## copper self-diffusion along the Σ9 (221) symmetric grain boundary ([1$\bar{1}$0] tilt axis) in fcc copper
GGA-PBEsol results
remark: the same calculation in r2SCAN missed its lab check
formation energy of the Cu vacancy: 0.69 eV
formation energy of the Cu self-interstitial: 0.99 eV